crystal, case, theory, remark, result
a 5-layer stack of WSe2 in AbA BcB CbC BcB CaC stacking, "sites lettered from the bottom, anions in capitals", rev-vdW-DF2 with spin-orbit coupling, not checked against measurements, E_CBM(0.56 Γ→K) − E_vac (top side) -4.154 eV; wavefunction weight on layer 1 from the bottom at the conduction band edge Ec 20 %; wavefunction weight on layer 2 from the bottom at the conduction band edge Ec 31 %; wavefunction weight on layer 3 from the bottom at the conduction band edge Ec 19 %; wavefunction weight on layer 4 from the bottom at the conduction band edge Ec 23 %; wavefunction weight on layer 5 from the bottom at the conduction band edge Ec 7 %
multilayer WS2 with 5 layers in AbA–BcB–CaC–AbA–BcB registry, "site letters run upward through the stack, cations lowercase and anions uppercase", r2SCAN+rVV10, not checked against measurements, vacuum-aligned CBM at K (top-side vacuum reference) -4.206 eV; wavefunction weight on layer 1 from the bottom at the conduction band edge Ec 100 %; wavefunction weight on layer 2 from the bottom at the conduction band edge Ec 0.00 %; wavefunction weight on layer 3 from the bottom at the conduction band edge Ec 0.00 %; wavefunction weight on layer 4 from the bottom at the conduction band edge Ec 0.00 %; wavefunction weight on layer 5 from the bottom at the conduction band edge Ec 0.00 %